| formula | space group | system | theory | remark | result |
|---|---|---|---|---|---|
| CrMoO6 | P2_1/m, monoclinic | - | r2SCAN+U+rVV10 | - | volumetric mass density 4.24 g/cc; energy relative to the most stable decomposition products 105 meV atom⁻¹ |
| Sr2HfZrO6 | P21/c | - | r²SCAN | - | enthalpy of formation -3.62 eV atom⁻¹ |
| PaPt2In | P6_3/mmc, hexagonal | - | r²SCAN | - | enthalpy of formation -0.91 eV atom⁻¹ |
| GaAl4As3P2 | Cmc2_1, orthorhombic | - | HSE06 | - | atomic volume 21.9 A^3/atom |
| Ni2In3(02-21) surface | P-3m1, trigonal | spin-paired calculation | r²SCAN | - | specific surface energy 1.21 J/m^2 |
| MgPd2Ga(100) surface | I4/mmm, tetragonal | slab: large | RPBE | - | RPBE-calculated hydrogen adsorption energy ΔE_H* -0.24 eV; RPBE Ead(CO) -0.81 eV; H adsorption energy minus CO adsorption energy (RPBE) 0.57 eV |
| CoNi2Si6 | P-3m1, trigonal | - | r²SCAN | - | computed bandgap 0.00 eV |
| CoTeSe(100) surface | P2_1/c, monoclinic | slab: large | RPBE | - | RPBE Ead(COOH) -0.05 eV; RPBE Ead(HCOO) -0.17 eV; DFT-RPBE adsorption energy of COOH relative to that of HCOO 0.11 eV |
| Bi2GeTeO8 | P2/c, monoclinic | - | r²SCAN | - | computed bandgap 1.61 eV |
| Sr2RuTaO6(010) surface | P2_1/c, monoclinic | - | r²SCAN | - | VBM depth below vacuum 4.42 eV |
| KNa2Sc4Cu5Sn5 | P3m1, trigonal | - | r2SCAN+rVV10 | - | volumetric mass density 4.88 g/cc; energy relative to the most stable decomposition products 69 meV atom⁻¹; cohesion energy 3.84 eV atom⁻¹; Fermi-level density of states 0.38 per eV per atom |
| Mg2TlSn2As5(101) surface | P1, triclinic | - | r²SCAN | may be polar | specific surface energy 0.67 J/m^2 |
| CoVO4 | Cmcm, orthorhombic | - | r2SCANh | - | computed smallest direct gap 2.62 eV; volumetric mass density 4.58 g/cc; energy relative to the most stable decomposition products 24 meV atom⁻¹ |
| BeTiN2 | Pna21 | - | r²SCAN | - | incompressibility 174 GPa |
| BaSrZnTeO6 | F-43m, cubic | gap: HSE06 | the Bethe-Salpeter equation (on r2SCAN's bands) | - | Bethe-Salpeter binding energy Eb of the first singlet exciton 0.215 eV; splitting between the lowest singlet and the first non-dark singlet 215 meV |
| CaCo2O4 | I41/a | - | r2SCAN+U | - | largest atomic magnetic moment 1.79 μB; magnetic polarization J 0.00 T; magnetic energy difference ΔE = E_other − EFM (lowest-energy other order) -31 meV per magnetic atom |
| ordered Sn0.125Ge0.875(211) surface | P-43m, cubic | - | r2SCAN+rVV10 | - | specific surface energy 1.18 J/m^2 |
| LiMg2AlTeSe3 | Pmn2_1, orthorhombic | - | r2SCAN+rVV10 | - | incompressibility 42 GPa |
| Cs6AgI5 | P-3m1 | - | r2SCAN+rVV10 | - | incompressibility 14 GPa |
| Cu2Nb2Se3S | P2_12_12_1, orthorhombic | - | r2SCAN+rVV10 | - | net magnetic moment μ 0.00 μB per atom |
| Tl2Ge2O7 | C2/m | - | r²SCAN | - | enthalpy of formation -1.32 eV atom⁻¹ |
| Cu3Cd2In3Si4S16 | P-4, tetragonal | - | r²SCAN | - | enthalpy of formation -0.72 eV atom⁻¹ |
| Be4TeSe3 | Pmn21 | - | a search for surface states (r2SCAN) | may differ on a face or cut of like energy | computed surface electronic gap from a semilocal exchange-correlation functional 3.05 eV |
| MnFe3PTe2Cl2 | Pc, monoclinic | - | r²SCAN | - | incompressibility 23 GPa |